Computed values

Compound; Space group; Theory; Result
Ti2Te3; P-31c; r2SCAN+rVV10; "field gradient Vzz (Te) 2.95 ×10²¹ V/m²; field gradient's asymmetry (Te) 0.66"
hexagonal CrVSe4; P-6m2; r2SCAN+rVV10; net magnetic moment 0.17 μB per atom
orthorhombic Cu2CdSiTe2S2; Fmm2; r2SCAN; "electron mass (along a) 0.22 m_e; electron mass (along b) 0.24 m_e; electron mass (along c) 0.26 m_e"
tetragonal LiTlBr4; I-4; r2SCAN+rVV10; "hole mass (in the ab plane) 2.1 m_e; hole mass (along c) 2.1 m_e"
monoclinic PtSn2; P21/c; r2SCAN; "interband ε2 (3 eV) 18; interband ε2 (5 eV) 6.2"
orthorhombic Mo3CrB4; Amm2; r2SCAN; "mean Bader charge (Mo) 0.74 e; mean Bader charge (Cr) 0.90 e; mean Bader charge (B) -0.78 e"
C3H7N4Cl; C2/c; r2SCAN+rVV10; formation energy -0.10 eV per atom
rhombohedral Sc4IrZn2Ga; R-3m; r2SCAN; "elastic constant (C11) 187 GPa; elastic constant (C12) 67.9 GPa; elastic constant (C13) 49.8 GPa; elastic constant (C33) 216 GPa; elastic constant (C44) 50.2 GPa; elastic constant (C14) -22.7 GPa"